| Compound | Symmetry | Case | Functional | Remark | E(q = -2, Req of q = -3) − E(q = -2, Req of q = -2) [eV] | Huang-Rhys parameter for charge state -2, from the relaxed geometry of charge state -3 | Energy of the effective phonon mode at charge -2, 1D configuration coordinate for the -2/-3 transition [meV] | E(q = -3, Req of q = -2) − E(q = -3, Req of q = -3) [eV] | Huang-Rhys parameter for charge state -3, from the relaxed geometry of charge state -2 | Energy of the effective phonon mode at charge -3, 1D configuration coordinate for the -2/-3 transition [meV] |
|---|---|---|---|---|---|---|---|---|---|---|
| monoclinic HfO2 | P21/c | Ti on Hf's site next to interstitial H, net spin 1 μB at charge -2 and 2 μB at charge -3 | DD-r2SCAN | the pair isn't bound at some charges; such values missed their lab check | 1.05 | 18 | 51 | 1.00 | 19 | 46 |